Calculated properties

## η-Sn₄Au(001) slab (space group Ccce, #68), film 13.3 angstroms in thickness
GGA-PBE results
work function: 4.23 eV

## Ta₃CoS₆ (space group P6₃22, #182)
RPBE results
density of states within about 0.4 eV of the Fermi level: 0.461 states/eV per atom